{"formula": "MgAg", "sg": "R-3m", "xc": "DFT-PBE", "ρλ along the c-axis [10⁻¹⁶ Ω m²]": 9.496}